{"compound": "YCaNH2", "space_group": "#187", "system": "at the lattice parameters of CaScNH2", "method": "PBE+D3(BJ)", "density of states N(E) averaged over approximately E_F ± 0.2 eV [states/eV per atom]": 0.462}